[LDA] ScSnTe (100) (P4/nmm), thickness t = 10.1 Å: work function φ = 4.58 eV
[HSE] Mg5La2Y (I4/mmm), (110) surface, 12.9 Å film: work function φ = 3.26 eV
[LDA] Sc5SiSe4, (100) film, about 9 Å thick ({310} on the underlying cubic axes): work function φ = 3.47 eV
[GGA-PBEsol] W4Rh5Zn (110) (P4/mmm), thickness t = 5.8 Å: work function φ = 4.77 eV
[GGA-PBEsol] PrCoGe (100) (P4/nmm), thickness t = 6.1 Å: work function φ = 2.98 eV
[r²SCAN] Sc2Ge (P4/nmm), (101) surface, 10.6 Å film: work function φ = 2.50 eV
[GGA-PBEsol] BaAuSn (11-20) (P-6m2), thickness t = 7.3 Å: work function φ = 3.40 eV
[r²SCAN] BaCu4P2 (110) (C2/m), thickness t = 7.6 Å: work function φ = 4.46 eV
[GGA-PBEsol] Nb2IrCo3 (10-10) (P6_3/mmc), thickness t = 8.2 Å: work function φ = 4.31 eV
[r²SCAN] Ni2InSn2, slab cut parallel to the (100) plane, ~9 Å slab cut parallel to the {100} planes of the tetragonal parent structure: work function φ = 4.45 eV
[r2SCAN+SOC] Sr2AuCu (010) (P2_1/m), thickness t = 6.7 Å: work function φ = 2.78 eV
[LDA] Ti2Cr (101) (I4/mmm), thickness t = 11.6 Å: work function φ = 3.44 eV
[HSE] Au2CuSn4 (110) (C2/m), thickness t = 11.6 Å: work function φ = 4.25 eV
[HSEsol] BaIrAs2 (001) (Cmcm), thickness t = 9.0 Å: work function φ = 3.48 eV
[HSE12s] Hf3Zr2CN4 (110) (I4/mmm), thickness t = 9.1 Å: work function φ = 2.01 eV
[HSE] W2Pt4Ni3 (100) (C2/m), thickness t = 8.1 Å: work function φ = 4.23 eV
[r²SCAN] TiPo (P63/mmc), (11-20) surface, 9.3 Å film: work function φ = 3.78 eV
[GGA-PBEsol] TaAlSi (0001) (P3_212), thickness t = 13.5 Å: work function φ = 4.01 eV
[HSE] PdNi, slab cut parallel to the (11-20) plane, thickness ~8 Å, Pt replacing the outermost Pd atoms: work function φ = 4.68 eV
[r²SCAN] cobalt dioxide (CoO2) (R-3m), atomically thin sheet, 4 monolayers: work function φ = 8.02 eV
[HISS+SOC] BaPtZnIn (11-20) (R3m), thickness t = 6.7 Å: work function φ = 2.89 eV
[GGA-PBEsol] PtPd5Cu6 (010) (Cmmm), thickness t = 12.6 Å: work function φ = 5.18 eV
[LDA] LaNiGeN (100) (P4/nmm), thickness t = 5.7 Å: work function φ = 3.28 eV
[r2SCAN+D3(BJ)-ATM] Cu5In (10-10) (P-62m), thickness t = 11.9 Å: work function φ = 4.49 eV
[r²SCAN] Sc5Bi4Te (100) (I4/m), thickness t = 9.3 Å: work function φ = 3.85 eV
[r²SCAN] Y3InS (100) (Cmcm), thickness t = 5.8 Å: work function φ = 2.90 eV
[r²SCAN] Zr3RhN (110) (Cmcm), thickness t = 9.4 Å: work function φ = 3.28 eV
[GGA-PBEsol] ScHfN2 (11-20) (R-3m), thickness t = 9.5 Å: work function φ = 2.81 eV
[GGA-PBEsol] CoPdSi4 (R-3m), (11-20) surface, 5.8 Å film (remark: doubtful: the cell's symmetry or starting geometry may have kept it from a lower structure): work function φ = 4.89 eV
[BEEF-vdW] AgCuSn (100) (I4/mmm), thickness t = 6.2 Å: work function φ = 4.50 eV
[HSE] RhNiP (P4/nmm), (100) surface, 8.7 Å film: work function φ = 5.04 eV
[r2SCAN+D3(BJ)] Cs2PdS2 (Cmc21), (100) surface, 5.5 Å film: work function φ = 2.11 eV